When the band of the C-C stretch of CH bonded to two C and Ru (the lower in wavenumber of 2 such; one mode per cell) at the reacting site after the step O-H* + RuCp2 → O-Ru(C5H5)* + CpH on hydroxylated α-cristobalite SiO2(101) (single silanols, 4.9 OH/nm²) (cell covering 1.6 square nanometres) is calculated with PBEsol (remark: not checked against measurements; the product may have lower forms), the infrared intensity (per cell, field normal to the surface) is 6.6 km/mol.